DFT results

Compound & Symmetry & Functional & Formation energy [eV per atom] & lab value \\
\hline
Li$_{2}$Sc(HPO$_{4}$)(PO$_{4}$) & P2$_{1}$ & DFT (r2SCAN) & -2.66 & - \\
Sc$_{3}$NbPt$_{12}$ & P4/mmm & DFT (r2SCAN) & -1.03 & - \\
Y$_{2}$NbRuSi$_{2}$ & P$\bar{4}$m2 & DFT (r2SCAN) & -0.72 & - \\
Au3AlBi & P-1 & DFT (r2SCAN) & -0.10 & - \\
Cs4MnAs2S8 & P-1 & r²SCAN+rVV10 & -0.97 & - \\
Sc$_{2}$Ta$_{3}$Ge$_{4}$ & P2$_{1}$/c & DFT (r2SCAN) & -0.69 & - \\
Cr$_{4}$O(PO$_{4}$)$_{2}$ & P2$_{1}$/c & r²SCAN+U & -2.16 & - \\
Y$_{2}$Co$_{2}$Zn & C2/c & DFT (r2SCAN) & -0.15 & - \\
Sc6BSe5 & C2/m & DFT (r2SCAN) & -1.70 & - \\
Ta$_{4}$Mo$_{3}$ & C2/m & DFT (r2SCAN) & -0.18 & - \\
Ti6Ga2As & P-62m & DFT (r2SCAN) & -0.62 & - \\
CeIn$_{3}$S$_{6}$ & P2$_{1}$/m & DFT (r2SCAN) & -1.16 & - \\
SnO$_{2}$ & Pnma & DFT (r2SCAN) & -1.75 & SnO2 (cassiterite, P42/mnm): formation enthalpy -581 kJ/mol, or -2.01 eV/atom (298 K) \\
Er$_{5}$CoSb$_{2}$ & Pnma & r²SCAN+rVV10 & -0.80 & - \\
Y$_{4}$MgAu$_{5}$ & P4/mmm & DFT (r2SCAN) & -0.85 & - \\
Ho$_{2}$SbO$_{2}$ & I4/mmm & DFT (r2SCAN) & -3.03 & - \\
NaBaIr & R$\bar{3}$m & DFT (r2SCAN) & -0.19 & - \\
Cu$_{3}$Mg(OH)$_{6}$Cl$_{2}$ & R$\bar{3}$m & DFT (r2SCAN) & -1.20 & - \\
ordered Hf$_{1.5}$Ti$_{0.5}$Rh & P4mm & DFT (r2SCAN) & -0.63 & - \\
Ag$_{4}$Au$_{8}$In & Pmm2 & DFT (r2SCAN) & -0.04 & - \\
MgPdPtIn & F$\bar{4}$3m & DFT (r2SCAN) & -0.74 & - \\
Tl3GaCr2Te6 & C2/m & r²SCAN+rVV10 & -0.38 & - \\
Ni5RuAl6 & Cmmm & DFT (r2SCAN) & -0.69 & - \\
Ca$_{4}$CuAuN$_{2}$ & Amm2 & DFT (r2SCAN) & -0.75 & - \\